HSE06 gives the strontium calcium tungsten oxide Sr₂CaWO₆ in P2₁/c, no. 14 a magnetization M of 0.00 μ_B/atom.
r2SCAN+rVV10 gives AlS in R3m an E_f of -1.02 eV per atom.